isolated Ni atom on 2×1-reconstructed Si(100) with each dimer atom capped by one Cl by r2SCAN+rVV10 (remark: the saddle lies beneath the surface) -> hTS of the easiest hop (zero at the clean surface's outermost atom) -2.72 Å, Bader charge at the transition state of the lowest-barrier hop -0.84 e